DFT results

When a substitutional Cu impurity at the Ge site (Cu_Ge) in tetragonal germania (charge +1, spin 2, about C2v symmetry, nucleus: Ge with 6 O at 1.82 to 1.98 Å, 2.94 Å from the atom with the most spin, mean of 2 alike) is calculated with HSE06 hybrid DFT (remark: the isotropic part lacks core polarization), the ⁷³Ge A-tensor principal component with the smallest absolute value is 3.14 MHz, the ⁷³Ge principal hyperfine coupling constant of intermediate magnitude is 3.37 MHz and the principal ⁷³Ge HFCC of greatest magnitude is 3.46 MHz. When a Hf–Ge defect pair (Hf_Y–Ge_Y) in cubic yttria (charge -1, spin 1/2, on the Y site with 6 O at a mean 2.28 Å and the Y site with 6 O at a mean 2.28 Å, about C1 symmetry, nucleus: Ge with 2 O at 1.91 to 1.95 Å, part of the defect and with the most spin) is calculated with HSE06 hybrid DFT (remark: the isotropic part lacks core polarization), the ⁷³Ge A-tensor principal component with the smallest absolute value is -21.5 MHz, the ⁷³Ge principal hyperfine coupling constant of intermediate magnitude is -24.1 MHz and the principal ⁷³Ge HFCC of greatest magnitude is -110 MHz.